Simulation summary

We ran r2SCAN+rVV10 on Ru(CO)3(BF4)2·3H2O (R-3) and found that its 2p-projected electron count per C site in the occupied bands is 2.1, its normalized first moment of the occupied C 2p projected density of states about the VBM is -4.68 eV, its 2p-projected electron count per O site in the occupied bands is 4.6, its normalized first moment of the occupied O 2p projected density of states about the VBM is -4.36 eV, its 2p-projected electron count per F site in the occupied bands is 5.6 and its normalized first moment of the occupied F 2p projected density of states about the VBM is -2.96 eV. When Y2Pt3AgSi4 (P-4m2) is calculated with r²SCAN, the 4d-projected electron count per Y site in the occupied bands is 2.2, the centre of gravity of the occupied Y 4d states with respect to the Fermi energy is -2.78 eV, the 5d-projected electron count per Pt site in the occupied bands is 8.9, the centre of gravity of the occupied Pt 5d states with respect to the Fermi energy is -4.58 eV, the 4d-projected electron count per Ag site in the occupied bands is 9.7 and the centre of gravity of the occupied Ag 4d states with respect to the Fermi energy is -5.85 eV. We ran r²SCAN on Mg4PdIn3 (P4/mmm) and found that its 4d-projected electron count per Pd site in the occupied bands is 9.7, its centre of gravity of the occupied Pd 4d states with respect to the Fermi energy is -3.32 eV, its 5s-projected electron count per In site in the occupied bands is 1.4, its centre of gravity of the occupied In 5s states with respect to the Fermi energy is -5.48 eV, its 5p-projected electron count per In site in the occupied bands is 2.8 and its centre of gravity of the occupied In 5p states with respect to the Fermi energy is -3.04 eV. We ran r2SCAN+rVV10 on Ba2Pd3AgSb4 (P-4m2) and found that its 5p-projected electron count per Ba site in the occupied bands is 6.0, its centre of gravity of the occupied Ba 5p states with respect to the Fermi energy is -13.44 eV, its 4d-projected electron count per Pd site in the occupied bands is 9.4, its centre of gravity of the occupied Pd 4d states with respect to the Fermi energy is -3.13 eV, its 4d-projected electron count per Ag site in the occupied bands is 9.8 and its centre of gravity of the occupied Ag 4d states with respect to the Fermi energy is -5.06 eV. When ZrTi4Ir5 (P4/mmm) is calculated with r²SCAN, the 4d-projected electron count per Zr site in the occupied bands is 3.1, the centre of gravity of the occupied Zr 4d states with respect to the Fermi energy is -2.50 eV, the 3d-projected electron count per Ti site in the occupied bands is 2.8, the centre of gravity of the occupied Ti 3d states with respect to the Fermi energy is -3.05 eV, the 5d-projected electron count per Ir site in the occupied bands is 8.0 and the centre of gravity of the occupied Ir 5d states with respect to the Fermi energy is -3.63 eV. When CrMnB (C2/m) is calculated with r²SCAN, the 3d-projected electron count per Cr site in the occupied bands is 5.1, the centre of gravity of the occupied Cr 3d states with respect to the Fermi energy is -2.49 eV, the 3d-projected electron count per Mn site in the occupied bands is 5.8, the centre of gravity of the occupied Mn 3d states with respect to the Fermi energy is -2.51 eV, the 2p-projected electron count per B site in the occupied bands is 2.7 and the centre of gravity of the occupied B 2p states with respect to the Fermi energy is -4.51 eV. We ran r²SCAN on Ni14GaSn (P4/mmm) and found that its 5s-projected electron count per Sn site in the occupied bands is 1.4, its centre of gravity of the occupied Sn 5s states with respect to the Fermi energy is -8.99 eV, its 5p-projected electron count per Sn site in the occupied bands is 3.1 and its centre of gravity of the occupied Sn 5p states with respect to the Fermi energy is -4.80 eV. We ran r2SCAN+rVV10 on Nb2MoS6 (C2/m) and found that its 4d-projected electron count per Mo site in the occupied bands is 5.2, its centre of gravity of the occupied Mo 4d states with respect to the Fermi energy is -3.05 eV, its 4d-projected electron count per Nb site in the occupied bands is 3.9, its 3p-projected electron count per S site in the occupied bands is 4.4 and its centre of gravity of the occupied S 3p states with respect to the Fermi energy is -3.35 eV.